DFT results

## hexagonal lanthanum oxide, chromium dopant on a lanthanum site (Cr_{La}), charge -2, spin 5/2, about C1 symmetry, nucleus: La with 7 O at 2.39 to 2.76 Å, 5.4 Å from the atom with the most spin
r2SCAN on HSE06 geometries results
remark: hardly checked against measurements for such a metal; this charge is never the stable one; the ground state is unsure; the isotropic part lacks core polarization
¹³⁹La isotropic hyperfine coupling constant: 3.00 MHz
anisotropic ¹³⁹La hyperfine coupling constant b (A∥ = a + 2b): 0.27 MHz

## monoclinic hafnium oxide [P2_1/c], lanthanum dopant on a hafnium site paired with a lutetium dopant on a hafnium site (La_{Hf}–Lu_{Hf}), charge -1, spin 1/2, about C1 symmetry, nucleus: La with 7 O at 2.24 to 2.45 Å, part of the defect, 2.3 Å from the atom with the most spin
DD-PBE0 on HSE06 geometries results
remark: this charge is never the stable one; the isotropic part lacks core polarization
¹³⁹La isotropic hyperfine coupling constant: 170 MHz
anisotropic ¹³⁹La hyperfine coupling constant b (A∥ = a + 2b): 52.2 MHz

## monoclinic zirconia [P2_1/c], lanthanum dopant on a zirconium site paired with a tantalum dopant on a zirconium site (La_{Zr}–Ta_{Zr}), charge +1, spin 1/2, about C1 symmetry, nucleus: La with 7 O at 2.24 to 2.46 Å, part of the defect, 4.42 Å from the atom with the most spin
DD-PBE0 on HSE06 geometries results
remark: hardly checked against measurements for such a metal; a lower, rearranged state exists; the isotropic part lacks core polarization
¹³⁹La isotropic hyperfine coupling constant: 83.7 MHz
anisotropic ¹³⁹La hyperfine coupling constant b (A∥ = a + 2b): 29.2 MHz

## alpha-alumina, lanthanum dopant on an aluminum site paired with a silicon dopant on an aluminum site (La_{Al}–Si_{Al}), charge 0, spin 1/2, about C1 symmetry, nucleus: La with 9 O at 2.09 to 2.97 Å, part of the defect, 2.94 Å from the atom with the most spin
r2SCAN on HSE06 geometries results
remark: this charge is never the stable one; the isotropic part lacks core polarization
¹³⁹La isotropic hyperfine coupling constant: 55.8 MHz
anisotropic ¹³⁹La hyperfine coupling constant b (A∥ = a + 2b): 4.80 MHz

## HfSiO4 [I41/amd], Al on Si's site next to La on Hf's site, charge -1, spin 1/2, about C1 symmetry, nucleus: La with 8 O at 2.30 to 2.48 Å, part of the defect, 4.8 Å from the atom with the most spin
r2SCAN on HSE06 geometries results
remark: the isotropic part lacks core polarization
¹³⁹La isotropic hyperfine coupling constant: 40.6 MHz
anisotropic ¹³⁹La hyperfine coupling constant b (A∥ = a + 2b): 17.7 MHz